Computed values

Compound & System & experiment & Functional & Remark & Result \\
\hline
LaSi in contact with Si(110) & - & - & r²SCAN & - & specific interfacial energy 0.53 J m-2 \\
Rh(001) on a N-ended Ta2N(11−21) substrate & - & - & r²SCAN+rVV10 & this method failed its lab check & work of separation 3.69 J m-2; work of adhesion W_ad (at most 2γ_metal) 3.69 J m-2; wetting angle 79 degrees \\
InTl on amorphous HfO2 & - & - & r²SCAN & a learned potential made the glass; this method failed a lab check: effective work function on HfO₂ & effective work function 3.943 eV \\
cubic YPd3(100) on a trigonal AgScSe2(0001) substrate & - & - & r²SCAN+rVV10 & - & shortest nearest-neighbor distance across the interface 2.65 Å; dipole potential step across the interface 0.96 eV \\
In(101) on C(0001) (graphite structure) & - & In on C (graphite): work of adhesion 0.105 J/m² (liquid metal, contact angle) & r²SCAN+rVV10 & this method failed its lab check & work of separation 0.36 J m-2; work of adhesion W_ad (at most 2γ_metal) 0.36 J m-2; wetting angle 107 degrees \\
TaN(11-20) [P-6m2] on a monoclinic HfS3(001) substrate & - & - & r²SCAN+rVV10 & this method failed a lab check: work of separation & work of separation 1.93 J m-2 \\
PtSn2 in contact with SiGe(110) & - & - & r²SCAN & - & specific interfacial energy 0.70 J m-2 \\
F-43m ZnSe(110) on P-4m2 AlInP2(100) [zincblende (110)] & - & - & HSE06 & not checked against measurements & E_v(ZnSe) - E_v(AlInP2) -0.42 eV; E_c(ZnSe) - E_c(AlInP2) -0.26 eV \\
Cu(001) on an Y2SiO5(−111) substrate & - & - & r²SCAN+rVV10 with HSE06 band edges & - & n-type Schottky barrier height 2.67 eV \\
cubic NbIr3(110)/cubic NdPdBi(110) & - & - & r²SCAN+rVV10 with HSE06 band edges & this method failed a lab check: a barrier's change between two metals on one substrate; 4f levels left out & n-type Schottky barrier height 0.29 eV; p-type Schottky barrier height -0.08 eV \\
In0.7Lu0.3O0.91N0.39/GaN & - & - & r²SCAN with hybrid band edges & a learned potential made the glass & E_v(GaN) - E_v(In0.7Lu0.3O0.91N0.39) 0.148 eV \\
tetragonal Sr3SiO5(110) grown on tetragonal MgSb2O6(101) & - & - & r²SCAN+rVV10 with HSE06 band edges & - & E_v(Sr3SiO5) - E_v(MgSb2O6) 2.34 eV; E_c(Sr3SiO5) - E_c(MgSb2O6) 4.68 eV \\
ScSi on Si(001), with segregated In & - & - & r²SCAN with HSE06 band edges & this method failed its lab check & n-type Schottky barrier height 0.42 eV; p-type Schottky barrier height 0.69 eV \\
Li as an interstitial at the interface of Ge on Si0.25Ge0.75(001) & 1.59×10¹⁴ per cm² & - & r²SCAN & the alloy is an ordered stand-in & energy of segregation to the interface from within Si0.25Ge0.75 0.06 eV; dopant segregation energy (interface minus Ge bulk) -0.03 eV; partitioning energy (bulk Ge minus bulk Si0.25Ge0.75) 0.09 eV \\
BeCu on In2AsP(001) & - & - & r²SCAN with HSE06 band edges & this method failed its lab check & n-type Schottky barrier height 0.15 eV; p-type Schottky barrier height 0.60 eV \\
Lu on ZnTe(110) & - & - & r²SCAN & - & specific interfacial energy -1.49 J m-2 \\